DFT results

Task: estimate the r²SCAN result for hexagonal Ni4GePt (P-6m2).
Answer: mean density of states in a window of roughly ±0.2 eV centred on EF 1.177 states/eV per atom